r2SCAN+rVV10 gives the reaction O-SiMe2(NMe2)* + OH → O-SiMe(NMe2)(OH)* + Me (ligand's substitution by a radical; following O-H* + SiMe2(NMe2)2 → O-SiMe2(NMe2)* + HNMe2; the grafted Si is bonded to one O of the surface) on OH-terminated α-cristobalite SiO2(101), 4.9 single SiOH/nm² (1.63 nm² cell) (remark: not checked against measurements) a ΔE_rxn from the separated reactants to the separated products of -2.00 eV. transition-state theory on HSE06-D3(BJ)//r2SCAN+rVV10 predicts that the reaction RuCp2 → Ru(C5H5)* + C5H5* (RuCp2 = bis(cyclopentadienyl)ruthenium) on OH-terminated wz-CoO(0001), 5.7 bridge-bonded OH per nm², a model for cobalt's native oxide (1.40 nm² cell, gas at 10 Pa) (remark: r2SCAN+rVV10 missed its lab check on sticking probabilities; a lower path may exist; the saddle covers only part of the step; with estimated vibrations) has a log10 of the rate constant from the adsorbed state in s⁻¹ at 250 °C of -10.7. detailed balance with unit sticking on RPBE//rev-vdW-DF2 gives MoCp(CO)2(NO) adsorbed on Mo(110) (remark: the same calculation in rev-vdW-DF2 missed its lab check on binding energies; some starts fell apart, so it may be short-lived) a common logarithm of the desorption rate coefficient k_des in s⁻¹ at 200 °C of -16.7, a common logarithm of the desorption rate coefficient k_des in s⁻¹ at 300 °C of -10.2 and a common logarithm of the desorption rate coefficient k_des in s⁻¹ at 400 °C of -5.6. optB88-vdW//rev-vdW-DF2 gives WO2Cl2 (Pmc21) (remark: not checked against measurements; has imaginary modes) an enthalpy of formation (from solid W and O₂ gas and Cl₂ gas) of -1.82 eV/atom. DFT-PBEsol predicts that the Ag impurity on the (111) surface of Ni (Fm-3m, no. 225) (unreconstructed, with the B step (close-packed, with a triangular microfacet), on the vicinal (332) surface with terraces 11.3 Å wide, one Ag per 7.3 Å of step, with Ag in place of a top-layer Ni atom at the step's foot) has a z − z(unrelaxed step edge) of -1.80 angstrom, a lateral distance from the unrelaxed step edge (positive towards the lower terrace) of 0.84 angstrom and a nearest Ag–Ni separation of 2.48 angstrom. r2SCAN+rVV10 gives the etch step (*Si)GeHF2 + H2O(g) → *SiH + GeHF2(OH)(g) (H2O breaking the last Ge-Si back bond) on Si(111) whose top-layer Si atoms each carry one H (1.15 nm² cell) a Ge-O separation at the saddle point (bond formed in the reaction) of 1.89 angstrom, a Si-H separation at the saddle point (bond formed in the reaction) of 1.92 angstrom, an O-H separation at the saddle point (bond broken in the reaction) of 1.16 angstrom, a Ge-Si separation at the saddle point (bond broken in the reaction) of 3.01 angstrom and a lower bound on the barrier's imaginary frequency along the reaction coordinate at the transition state of 991 cm-1. r2SCAN+rVV10//rev-vdW-DF2 predicts that the reaction AlCpCl* → AlCl* + (Cp)* on Al-terminated γ-TiAl(110) (remark: this method puts whole depositions too far uphill; the slab's lower magnetic state isn't used) has a reaction energy for separately adsorbed reactants and products of 0.29 eV. CCSD(T)//ωB97X-D3(BJ) predicts that the gas-phase dissociative ionization e⁻ + AsOI2 → AsI2 + O⁺ + 2 e⁻ (remark: not checked against measurements) has a thermochemical reaction threshold ΔE(0 K) of 16.97 eV. HSE06-D3(BJ) on r2SCAN+rVV10 geometries predicts that a bilayer of MoSSe (S-Mo-Se from the bottom) in AbA AcA stacking (sites lettered from the bottom, anions in capitals) (remark: not checked against measurements; sensitive to the layer spacing, which this method didn't relax) has a relative stacking energy (AbA BaB set to zero) of 122.34 meV per unit cell. LAK with a full core hole on r2SCAN geometries predicts that an O atom (neighbours Zn at 1.84 Å (which has 4 O), In at 2.09 Å (5 O), In at 2.14 Å (5 O); 2.79 Å from the defect) at an O vacancy (charge +2; the missing O was bonded to 1 Ga and 3 Zn; nearest metals Zn at 1.8 Å, Ga at 2.0 Å, Zn at 2.8 Å, Zn at 2.8 Å and In at 3.5 Å) in low-density amorphous InGaZnO4 (5.24 g/cm³) (remark: such values missed their lab check; a learned potential made the glass; includes a lasting rearrangement of the glass) has an O K-edge XANES onset shift (same atom, with defect minus without) of -0.44 eV and an O K-edge XANES centroid shift (same atom, with defect minus without) of 0.14 eV. HSE06-D3(BJ)//r2SCAN+rVV10 gives the etch step (*Si)2GeCl2 + HCl(g) → (*Si)GeCl3 + *SiH (HCl breaking the Ge-Si back bond; once the site has reacted with 1 Cl2) on Si0.5Ge0.5(100)-(2×1) surface, each dimer atom capped by one Cl (at a site where one Ge atom starts bonded to Cl at 2.14, Cl at 2.24, Si at 2.37, Si at 2.46 Å, 1.22 nm² cell) (remark: r2SCAN+rVV10 missed its lab check on barriers; includes the strain of a crowded layer; one random arrangement of the alloy) an activation energy from the adsorbed state of 1.52 eV, a relative energy of the transition state, with the separated reactants as zero of 1.33 eV, a reverse activation barrier, E_a,rev of 2.10 eV and an overall activation barrier (maximum energy increase from any state to a subsequent one) of 1.52 eV. DFT-r2SCAN predicts that an interstitial argon atom (Ar_i) in Rh (Fm-3m, no. 225) (most stable site, Ar next to 4 Rh) has a nearest Ar–Rh separation of 2.12 angstrom and a d(Ar–nearest ideal Rh site) of 1.65 angstrom. PBE0-D3(BJ)//ωB97X-D3(BJ) predicts that the gas-phase dissociative electron attachment e⁻ + GaMe2(OH) → GaMe(OH) + CH3⁻ (remark: not checked against measurements) has a thermochemical reaction threshold ΔE(0 K) of 3.15 eV. DFT-HSE06 gives H interstitial near the Si4O5N2–Si(001) interface (8.2 Å into the Si from interface 2, bonded to 2 Si at charge +1, bonded to 1 Si at charge -1) (remark: one site in one model) a spin-only total magnetic moment of the supercell, charge state 0 of 1 Bohr magnetons, a shortest bond distance from the H atom, to a neighbouring Si, charge state 0 of 1.635 angstrom, an IAO charge of the H atom, charge state 0 of -0.11 e and a largest atomic Hirshfeld spin population, on Si, charge state 0 of 0.19 Bohr magnetons. ωB97M-V//ωB97X-D3(BJ) gives gaseous Nb(NH2)2 (name: diamidoniobium) a Nb 5s character of the added electron's orbital in the geometry-optimised anion of 69 %, a Nb 4d character of the added electron's orbital in the geometry-optimised anion of 20 %, a proportion of the added electron's orbital lying outside the occupied shells of the free atoms at the optimized anion geometry of 8 % and a root-mean-square radius of the excess electron's orbital at the optimized anion geometry of 2.8 angstrom. ωB97M-V//ωB97X-D3(BJ) predicts that the gas-phase ion-pair formation e⁻ + CH2NMe2 → NMe2⁺ + CH2⁻ + e⁻ (parent molecule: dimethylaminomethyl radical) (remark: not checked against measurements; a ground state's spin is unsure; the ion is taken intact, though it has a lower isomer) has a thermochemical reaction threshold ΔE(0 K) of 12.30 eV. DFT-HSE06 gives an As dangling bond (backed by one Al, one Ga and one In) near the interface of Al2O3 on As-terminated In0.5Ga0.5As(001) (1.0 Å into the In0.5Ga0.5As from interface 2, the lower As-terminated (001) face of In0.5Ga0.5As against Al2O3, total charge 0, reaction: As-H + H2O → As-OH + H2) (remark: one path at one site in one model; an end point may not be fully relaxed; more than one step, with one saddle converged; the path dips below its start; not checked against measurements) an E_TS − E_IS of 1.19 eV. LAK on r2SCAN geometries gives an O atom (neighbours In at 2.17 Å (which has 5 O), In at 2.18 Å (7 O), In at 2.23 Å (5 O), In at 2.32 Å (6 O); 2.79 Å from the defect) at an O vacancy holding one H (charge +1; as H on metal; the missing O was bonded to 3 In; nearest metals In at 2.1 Å, In at 2.2 Å, In at 2.3 Å, In at 3.5 Å and In at 3.8 Å) in amorphous In-Ga-Zn oxide (In:Ga:Zn = 10:1:1) (remark: such values missed their lab check; a learned potential made the glass) a ¹⁷O C_Q of -1.96 MHz and an electric field gradient asymmetry parameter of 0.64. DFT-r2SCAN gives model 2 of the a-SiO2/a-InGaZnO4 interface with a nearby O vacancy and added Cl (6.6 Å into the amorphous InGaZnO4 from interface 1) (remark: one site in one model; a nearby site is lower; a lower state of another sort isn't counted; a lower structure may be missing; not checked against measurements) a reaction energy for defect passivation using Cl2 molecules as source or sink of atoms, Fermi level at the middle of the amorphous InGaZnO4 band gap (exothermic negative) of -2.10 eV and a DFT reaction energy of HCl passivation with 1/2 H2 by-product, E_F at mid-gap in amorphous InGaZnO4 (negative values exothermic) of -1.13 eV. HSE06 on r2SCAN geometries gives an H atom (neighbours Ga at 1.64 Å (which has 4 O), Ga at 1.79 Å (4 O); nearest O at 2.51 and 2.60 Å) at an O vacancy holding two H (charge +2; as one H on metal and a hydroxyl; the missing O was bonded to 3 Ga; nearest metals Ga at 1.8 Å, Ga at 1.8 Å, Ga at 2.6 Å, Ga at 3.1 Å and Ga at 3.5 Å) in amorphous-phase Ga2O3 (remark: such values missed their lab check, which had only other elements; a learned potential made the glass) a ²H NMR quadrupolar coupling parameter C_Q of 0.089 MHz and an electric field gradient asymmetry parameter of 0.16. LDA + Landauer transport gives the hcp Ru(0001) / L10 TiAl(101) junction (listed from the bottom up, matched at 4:2 surface cells, strained by up to 2.7%, close-packed rows parallel) (remark: the same calculation in r2SCAN missed its lab check on sharp joins of pure metals; an idealized interface; its magnetic state is unsure) an area-specific resistance of 1.00 fΩ m², a 1 − T̄ for electrons incident from the lower Ru (T̄ = mean transmission probability) of 67.9 %, a ⟨R⟩ from the top TiAl side of 39.2 % and a ballistic Landauer conductance per unit area of 0.5350 ×10¹⁵ S/m². DFT-r2SCAN predicts that W at the [1-100](11-24) STGB in hcp Ru (tilt axis [1-100], boundary plane (11-24)) (one solute atom per 0.65 nm²) (remark: not checked against measurements; the host has moments that may be an artifact) has a segregation energy to the free surface, referenced to a substitutional solute in bulk Ru, most favourable site on either fracture surface (negative favours segregation) of -0.23 eV. DFT-PBEsol gives vacancy-assisted diffusion of substitutional tungsten on copper sites in fcc Cu (path: the lowest for long-range travel) an activation energy for migration of 1.15 eV. r2SCAN + T-matrix gives an interstitial fluorine atom (F_i) in cubic diamond (C) (charge +1) (remark: not checked against measurements; rough, as an atom is too loosely held to be harmonic) a resonant frequency of phonon–defect scattering of 1.9 THz.